Calculated properties

GW (G0W0@LDA) run on trigonal lithium tin nitride (Li₂SnN₂) (space group P3̄m1) finished: calculated smallest valence-to-conduction band gap at the same k-point = 3.354 eV
DFT (LDA) run on CsCl-type RuAl (remark: without LO-TO splitting) finished: highest Γ-point phonon frequency = 326 1/cm